A neutral O vacancy defect (Vac<sub>O</sub>) in GaO<sub>6</sub>Sc<sub>3</sub> (space group P1) (O-rich) was studied in r²SCAN, where its formation enthalpy equals 5.47 eV.
Within r2SCAN+rVV10, Ag<sub>7</sub>Sn<sub>3</sub> (space group P2<sub>1</sub>/m) is found to have an incompressibility of 89 GPa.
a (100)-oriented Hg<sub>3</sub>S<sub>4</sub>Zn surface (space group P-43m) was studied in r2SCAN+rVV10 (remark: may be polar), where its specific surface energy equals 1.56 J/m2.
a (01-11)-oriented Ti<sub>2</sub>W surface (space group P-3m1) was studied in r²SCAN, where its *CO adsorption energy ΔE from r2SCAN equals -3.251 eV.
Within HSE06, C<sub>2</sub>K<sub>2</sub>O<sub>4</sub> (space group Pbam) is found to have a theoretical band gap of 4.38 eV.
The (013) surface of GaAl3N4 (space group Pm) was studied in r2SCAN+rVV10, where its specific surface energy equals 2.58 J/m2.
a (30-1)-oriented AsCd<sub>2</sub>P<sub>3</sub>Si<sub>2</sub> surface (space group C2) was studied in r2SCAN+rVV10, where its specific surface energy equals 0.92 J/m2.
Within r²SCAN, Ni<sub>7</sub>Si (space group Fm-3m) is found to have a highest magnetic moment on any atom of 0.87 μ_B, a net magnetization of 0.51 T, an unsigned degree of spin polarisation at E<sub>F</sub> of 64 % and an energy change from FM to the most stable non-FM ordering of 32 meV per magnetic atom.
Within HSE06, AsBi<sub>15</sub>O<sub>56</sub>Zr<sub>16</sub> (space group R-3m) is found to have a theoretical band gap of 2.73 eV.
a (111)-oriented Nb<sub>2</sub>ScSi<sub>2</sub> surface (space group P4/mbm) was studied in r²SCAN, where its specific surface energy equals 2.34 J/m2.
Within r²SCAN, C<sub>2</sub>NTi<sub>8</sub> (space group C2/m) is found to have an incompressibility of 162 GPa.
Within r²SCAN, Ag<sub>4</sub>Ba<sub>3</sub>Cd<sub>4</sub> (space group Immm) is found to have an E<sub>form</sub> of -0.29 eV per atom.